Simulation summary

CCSD(T)//ωB97X-D3(BJ) gives the gas-phase reaction e + AuI → I⁺ + Au + 2e (remark: not checked against measurements; includes a large, rough spin-orbit shift) a thermochemical threshold energy at 0 K of 12.56 eV.
r2SCAN-D4//ωB97X-D3(BJ) gives the gas-phase ion-pair formation e⁻ + aniline → Ph⁺ + NH2⁻ + e⁻ (remark: not checked against measurements) a thermochemical threshold energy at 0 K of 11.88 eV.
B2GP-PLYP-D3(BJ)//ωB97X-D3(BJ) gives the gas-phase ion-pair formation e⁻ + Rh(OH)2 → Rh(OH)⁺ + OH⁻ + e⁻ (remark: not checked against measurements; a ground state's spin is unsure) a thermochemical threshold energy at 0 K of 9.95 eV.
PBE0-D3(BJ)//ωB97X-D3(BJ) gives the gas-phase DEA reaction POBr3 + e⁻ → PBr3 + O⁻ (remark: not checked against measurements) a thermochemical threshold energy at 0 K of 3.63 eV.
PBE0-D3(BJ)//ωB97X-D3(BJ) gives the gas-phase reaction e + PF2 → PF + F⁺ + 2e (remark: not checked against measurements) a thermochemical threshold energy at 0 K of 22.46 eV.
B2GP-PLYP-D3(BJ)//ωB97X-D3(BJ) predicts that the gas-phase dissociative electron attachment e⁻ + BH2(tBu) → BH2 + tBu⁻ (remark: not checked against measurements) has a thermochemical threshold energy at 0 K of 4.12 eV.
B2GP-PLYP-D3(BJ)//ωB97X-D3(BJ) gives the gas-phase dissociative ionization e⁻ + Si(allyl)F3 → Si(allyl)F2 + F⁺ + 2 e⁻ (remark: not checked against measurements) a thermochemical threshold energy at 0 K of 24.16 eV.
CCSD(T)//ωB97X-D3(BJ) predicts that the gas-phase reaction e + RuF2(NH2) → RuF(NH2) + F⁺ + 2e (remark: not checked against measurements; a ground state's spin is unsure) has a thermochemical threshold energy at 0 K of 21.22 eV.
ωB97M-V//ωB97X-D3(BJ) gives the gas-phase dissociative ionization e⁻ + GeEtCl2 → GeCl2⁺ + C2H5 + 2 e⁻ (remark: not checked against measurements) a thermochemical threshold energy at 0 K of 11.24 eV.
ωB97M-V//ωB97X-D3(BJ) predicts that the reaction OsO3F(g) + e⁻ → OsO2F⁻(g) + O(g) (remark: not checked against measurements) has a thermochemical threshold energy at 0 K of 0.90 eV.
PBE0-D3(BJ)//ωB97X-D3(BJ) predicts that the gas-phase dissociative electron attachment e⁻ + Co(C2Me2)(CO)(NO) → Co(C2Me2)(CO)⁻ + NO (C2Me2: 2-butyne) (remark: not checked against measurements; a ground state's spin is unsure) has a thermochemical threshold energy at 0 K of 1.34 eV.
B2GP-PLYP-D3(BJ)//ωB97X-D3(BJ) predicts that the gas-phase reaction e + MoH2F3 → MoH2F2 + F⁺ + 2e (remark: not checked against measurements; a ground state's spin is unsure) has a thermochemical threshold energy at 0 K of 21.71 eV.
r2SCAN-D4//ωB97X-D3(BJ) predicts that the gas-phase ion-pair formation e⁻ + MoBr2(CO) → MoBr(CO)⁺ + Br⁻ + e⁻ (remark: not checked against measurements) has a thermochemical threshold energy at 0 K of 7.80 eV.
r2SCAN-D4//ωB97X-D3(BJ) predicts that the process AsH(g) + e⁻ → As⁺(g) + H(g) + 2e⁻ (remark: not checked against measurements; an atom's spin-orbit lowering may be too small) has a thermochemical threshold energy at 0 K of 12.80 eV.
CCSD(T)//ωB97X-D3(BJ) gives the gas-phase DEA reaction IrI(CO)2 + e⁻ → Ir(CO)2 + I⁻ (remark: not checked against measurements) a thermochemical threshold energy at 0 K of -0.12 eV.
CCSD(T)//ωB97X-D3(BJ) predicts that the gas-phase dissociative electron attachment e⁻ + Os(OH) → Os⁻ + OH (remark: not checked against measurements) has a thermochemical threshold energy at 0 K of 2.60 eV.
B2GP-PLYP-D3(BJ)//ωB97X-D3(BJ) gives the gas-phase dissociative electron attachment e⁻ + Ga(SiMe3)Cl2 → Ga(SiMe3)Cl + Cl⁻ (remark: not checked against measurements) a thermochemical threshold energy at 0 K of 0.80 eV.
B2GP-PLYP-D3(BJ)//ωB97X-D3(BJ) predicts that the reaction InCl3(NH3)(g) + e⁻ → InCl3⁻(g) + NH3(g) (remark: not checked against measurements) has a thermochemical threshold energy at 0 K of -1.18 eV.
B2GP-PLYP-D3(BJ)//ωB97X-D3(BJ) predicts that the gas-phase dissociative electron attachment e⁻ + RuF2Cl2 → RuF2Cl⁻ + Cl (remark: not checked against measurements; a ground state's spin is unsure) has a thermochemical threshold energy at 0 K of -0.96 eV.
PBE0-D3(BJ)//ωB97X-D3(BJ) gives the reaction GaH3(g) + e⁻ → GaH2⁻(g) + H(g) (remark: not checked against measurements) a thermochemical threshold energy at 0 K of 2.16 eV.
ωB97M-V//ωB97X-D3(BJ) gives the gas-phase dissociative ionization e⁻ + MeCH=NH → CH2CHNH⁺ (rearranged) + H + 2 e⁻ (parent molecule: ethanimine) a thermochemical threshold energy at 0 K of 11.98 eV.
B2GP-PLYP-D3(BJ)//ωB97X-D3(BJ) predicts that the gas-phase DEA reaction CH2Br + e⁻ → CH2 + Br⁻ (remark: not checked against measurements) has a thermochemical threshold energy at 0 K of 0.09 eV.
PBE0-D3(BJ)//ωB97X-D3(BJ) gives the gas-phase dissociative ionization e⁻ + Rh(hfac) → Rh⁺ + hfac + 2 e⁻ (hfac: hexafluoroacetylacetonato) (remark: not checked against measurements; a ground state's spin is unsure; an atom's spin-orbit lowering may be too small) a thermochemical threshold energy at 0 K of 11.17 eV.
r2SCAN-D4//ωB97X-D3(BJ) gives the gas-phase dissociative ionization e⁻ + SiH(NEt2) → SiH⁺ + NEt2 + 2 e⁻ (remark: not checked against measurements) a thermochemical threshold energy at 0 K of 12.01 eV.
B2GP-PLYP-D3(BJ)//ωB97X-D3(BJ) gives the gas-phase dissociative ionization e⁻ + GeMeI2 → GeMeI⁺ + I + 2 e⁻ (remark: not checked against measurements) a thermochemical threshold energy at 0 K of 9.90 eV.
r2SCAN-D4//ωB97X-D3(BJ) predicts that the gas-phase DEA reaction CoOBr + e⁻ → CoBr + O⁻ (remark: not checked against measurements) has a thermochemical threshold energy at 0 K of 3.24 eV.
CCSD(T)//ωB97X-D3(BJ) gives gas-phase formation of the bare Se⁺ ion via e⁻ + Se(NH2) → Se⁺ + NH2 + 2e⁻ (remark: not checked against measurements) a thermochemical threshold energy at 0 K of 12.24 eV.
B2GP-PLYP-D3(BJ)//ωB97X-D3(BJ) gives the gas-phase dissociative ionization e⁻ + AlMe2(Me-amd) → AlMe(Me-amd)⁺ + CH3 + 2 e⁻ (Me-amd: N,N'-dimethylacetamidinato) (remark: not checked against measurements) a thermochemical threshold energy at 0 K of 8.45 eV.
B2GP-PLYP-D3(BJ)//ωB97X-D3(BJ) gives the gas-phase DEA reaction AlCl2(OH2) + e⁻ → AlCl(OH2) + Cl⁻ (remark: not checked against measurements) a thermochemical threshold energy at 0 K of -0.02 eV.
B2GP-PLYP-D3(BJ)//ωB97X-D3(BJ) predicts that the gas-phase reaction e + TaO2Cl → TaOCl + O⁺ + 2e (remark: not checked against measurements; a ground state's spin is unsure; lacks the spin-orbit correction) has a thermochemical threshold energy at 0 K of 20.77 eV.
B2GP-PLYP-D3(BJ)//ωB97X-D3(BJ) predicts that the gas-phase ion-pair formation e⁻ + AlClBr2 → AlBr2⁺ + Cl⁻ + e⁻ (remark: not checked against measurements) has a thermochemical threshold energy at 0 K of 8.83 eV.
PBE0-D3(BJ)//ωB97X-D3(BJ) predicts that the gas-phase dissociative electron attachment e⁻ + 4-CF3C6H4NH2 → C6H6N⁻ (SMILES Nc1cc[c]cc1) + CF3 (parent molecule: 4-(trifluoromethyl)aniline) (remark: not checked against measurements) has a thermochemical threshold energy at 0 K of 3.88 eV.